Simulation summary

Task: estimate the HISS result for a Co-for-Ga substitution in wurtzite GaN (spin state with total moment 4 μB for defect charge 0 and 3 μB for defect charge -1) (remark: from an extrapolated curve; such barriers missed their lab check, and real ones can be far lower).
Answer: classical capture barrier from the configuration-coordinate curves (hole capture at charge -1) 0.37 eV

Q: What does r²SCAN give for a Ge-for-Zr substitution in monoclinic O<sub>2</sub>Zr (P2<sub>1</sub>/c) (spin state with total moment 0 μB for defect charge 0 and 1 μB for defect charge -1) (remark: one charge is never the lowest (negative U); the host also self-traps holes; such barriers missed their lab check, and real ones can be far lower)?
A: The classical capture barrier from the configuration-coordinate curves (hole capture at charge -1) is 0.91 eV.

Task: estimate the r²SCAN result for a N-for-O substitution in monoclinic HfO<sub>2</sub> (P2<sub>1</sub>/c) (at the O site with 3 Hf neighbors (average distance 2.08 Å), spin moment 1 μB in the +2 charge state and 0 μB in the +1 charge state, with the +1 charge state in a metastable structure) (remark: it has rearranged away from the named sites; one charge is never the lowest (negative U); such barriers missed their lab check, and real ones can be far lower).
Answer: classical capture barrier from the configuration-coordinate curves (electron capture at charge +2) 1.91 eV

Task: estimate the HISS result for S on O's site in bixbyite In2O3 (Ia-3) (net spin 0 μB at charge +4 and 1 μB at charge +3, in a metastable form at charge +4) (remark: the same atoms are lower as another defect; a lower electronic state was found; one charge is never the lowest (negative U); one vibration describes it poorly; from an extrapolated curve; such barriers missed their lab check, and real ones can be far lower).
Answer: classical capture barrier from the configuration-coordinate curves (electron capture at charge +4) 0.15 eV and Marcus capture barrier (electron capture at charge +4) 0.02 eV

Task: estimate the DD-r2SCAN result for Sn on Si's site next to a vacancy of Si in diamond cubic Si (Fd-3m) (net spin 2 μB at charge 0 and 1 μB at charge -1) (remark: it has rearranged away from the named sites; the spin is unsure; such barriers missed their lab check, and real ones can be far lower).
Answer: classical capture barrier from the configuration-coordinate curves (electron capture at charge 0) 2.24 eV, Marcus capture barrier (electron capture at charge 0) 0.94 eV and Marcus capture barrier (hole capture at charge -1) 2.20 eV

Task: estimate the HSE result for a Sn-for-Si substitution adjacent to a Mg-for-Si substitution in alpha-quartz O<sub>2</sub>Si (P3<sub>2</sub>21) (μ<sub>tot</sub>(q = +2) = 2 μB, μ<sub>tot</sub>(q = +1) = 1 μB, q = +1 in a metastable atomic configuration) (remark: it has rearranged away from the named sites; the same atoms are lower as another defect; a real capture probably passes through an excited state; such barriers missed their lab check, and real ones can be far lower).
Answer: classical capture barrier from the configuration-coordinate curves (hole capture at charge +1) 0.18 eV

Task: estimate the DD-r2SCAN result for O on N's site in β-Si3N4 (P63/m) (on the N site with 3 Si neighbours at a mean 1.74 Å, net spin 1 μB at charge -2 and 0 μB at charge -3, in a metastable form at charge -3) (remark: it has rearranged away from the named sites; one charge is never the lowest (negative U); such barriers missed their lab check, and real ones can be far lower).
Answer: classical capture barrier from the configuration-coordinate curves (electron capture at charge -2) 0.00 eV and Marcus capture barrier (electron capture at charge -2) 0.00 eV

Task: estimate the HSE result for an Ag-for-Ti substitution in rutile (O<sub>2</sub>Ti) (μ<sub>tot</sub>(q = -1) = 0 μB, μ<sub>tot</sub>(q = -2) = 1 μB, q = -2 in a metastable atomic configuration) (remark: the spin is unsure; a lower electronic state was found; depends on the cell's size; such barriers missed their lab check, and real ones can be far lower).
Answer: classical capture barrier from the configuration-coordinate curves (electron capture at charge -1) 0.31 eV and Marcus capture barrier (electron capture at charge -1) 0.33 eV